First-principles data

β-Si3N4 [P63/m], Sc on Si's site, net spin 1 μB at charge 0 and 0 μB at charge -1 by DD-r2SCAN => offset ΔQ of the potential energy curve minima for charge states 0 and -1 1.16 amu^½ Å, peak atomic displacement for the 0/-1 charge-state pair 0.11 angstrom
alpha-quartz SiO2 [P3221], Sn on Si's site next to a vacancy of O, net spin 0 μB at charge 0 and 1 μB at charge -1 by hybrid DFT (HSE06) => offset ΔQ of the potential energy curve minima for charge states 0 and -1 5.76 amu^½ Å, peak atomic displacement for the 0/-1 charge-state pair 0.54 angstrom
monoclinic hafnium dioxide, Hf-site Zr paired with a vacant O site (Zr_Hf–Vac_O), on the O site with 3 Hf neighbours at a mean 2.08 Å, net spin 1 μB at charge +1 and 0 μB at charge 0, in a metastable form at charge 0 by DD-r2SCAN => offset ΔQ of the potential energy curve minima for charge states +1 and 0 3.09 amu^½ Å, peak atomic displacement for the +1/0 charge-state pair 0.17 angstrom
4H-carborundum, Fe interstitial (Fe_i), net spin 1 μB at charge -1 and 0 μB at charge -2 by HISS => offset ΔQ of the potential energy curve minima for charge states -1 and -2 0.80 amu^½ Å, peak atomic displacement for the -1/-2 charge-state pair 0.06 angstrom
elemental silicon-I, Cl substitutional (Cl_Si), net spin 1 μB at charge +2 and 0 μB at charge +1 by DFT (r2SCAN) (remark: the spin is unsure; may be a broken-symmetry spin state; one charge would lose its carrier to a band) => offset ΔQ of the potential energy curve minima for charge states +2 and +1 1.18 amu^½ Å, peak atomic displacement for the +2/+1 charge-state pair 0.16 angstrom
InGaZnO4 (indium gallium zinc oxide) [P2/m], Ga self-interstitial (Ga_i), with its cations ordered, net spin 1 μB at charge +2 and 0 μB at charge +1, in a metastable form at charge +2 by DD-r2SCAN (remark: one charge is never the lowest (negative U); the same atoms are lower as another defect) => offset ΔQ of the potential energy curve minima for charge states +2 and +1 1.67 amu^½ Å, peak atomic displacement for the +2/+1 charge-state pair 0.11 angstrom
wurtzite AlN [P63mc], Be on Al's site next to a vacancy of Al, net spin 2 μB at charge +2 and 1 μB at charge +1 by HISS (remark: the same atoms are lower as another defect) => offset ΔQ of the potential energy curve minima for charge states +2 and +1 1.14 amu^½ Å, peak atomic displacement for the +2/+1 charge-state pair 0.11 angstrom
wurtzite gallium(III) nitride [P63mc], N-site Ge (Ge_N), net spin 2 μB at charge +1 and 1 μB at charge 0 by hybrid DFT (HSE06) => offset ΔQ of the potential energy curve minima for charge states +1 and 0 1.63 amu^½ Å, peak atomic displacement for the +1/0 charge-state pair 0.10 angstrom
β-Ga2O3 [C2/m], vacancy of O next to interstitial H, on the O site with 3 Ga neighbours at a mean 1.91 Å, net spin 1 μB at charge +2 and 0 μB at charge +1, in a metastable form at charge +1 by DFT (r2SCAN) (remark: one charge is never the lowest (negative U); the pair isn't bound at some charges) => offset ΔQ of the potential energy curve minima for charge states +2 and +1 3.64 amu^½ Å, peak atomic displacement for the +2/+1 charge-state pair 0.31 angstrom